First-principles data

1. HfTiPb2O6 in P4/mmm: SevenNet-0 (machine-learned potential) C44 74.97 GPa